Computed values

| crystal | symmetry | system | theory | remark | principal ⁶⁹Ga hyperfine value (smallest in size) [MHz] | principal ⁶⁹Ga hyperfine value (middle in size) [MHz] | principal ⁶⁹Ga hyperfine value (largest in size) [MHz] |
|---|---|---|---|---|---|---|---|
| wurtzite gallium nitride | P63mc | substitutional Ca on the Ga site, charge +1, spin 1, about Cs symmetry, nucleus: Ga with 4 N at 1.91 to 1.98 Å, 1.98 Å from the atom with the most spin, mean of 2 alike | HSE06 | the isotropic part lacks core polarization | -41.1 | -43.0 | -44.7 |